α-cristobalite SiO2(101) surface with 4.9 single silanol groups per nm², band of the O-H stretch of weakly hydrogen-bonded OH bonded to Mg and Si (one mode per cell) at the reacting site after the step Mg-O-H* + HfCl4 → Mg-O-HfCl3* + HCl (earlier: MgCp2 binds at O-H and loses Cp as CpH, then H2O replaces the grafted group's Cp with OH, releasing CpH), in-plane cell area of 1.6 nm² / rev-vdW-DF2 (remark: not checked against measurements; the product may have lower forms) / infrared band strength per cell for out-of-plane polarisation: 200 km/mol
β-Si3N4(0001) covered with NH2 (6.0 nm⁻²) and NH (6.0 nm⁻²), band of the antisymmetric N-H stretch of weakly hydrogen-bonded NH2 bonded to Hf and Si (one mode per cell) at the reacting site before the step N-HfCl2(NH2)* + NH3 → N-HfCl(NH2)2* + HCl (earlier: HfCl4 binds at N-H and loses Cl as HCl, then NH3 replaces the grafted group's Cl with NH2, releasing HCl), in-plane cell area of 1.5 nm² / GGA-PBEsol (remark: not checked against measurements; rough, from few k-points) / total in-plane IR intensity per cell (both components added): 100 km/mol